Simulation summary

Within TASK, interstitial H near the interface between nitrided SiO2 and the polar faces of 4H-SiC (1.0 Å into the 4H-SiC from interface 1, the Si face, (0001), of 4H-SiC against nitrided SiO2, bonded to 1 C + 1 Si at charge +1, bonded to 2 Si at charge -1) (remark: one site in one model; shallow levels aren't counted; its depth differs with its charge) is found to have a stable charge with the Fermi level at the VBM of 4H-SiC of 1 e and a stable charge with the Fermi level at the CBM of 4H-SiC of -1 e.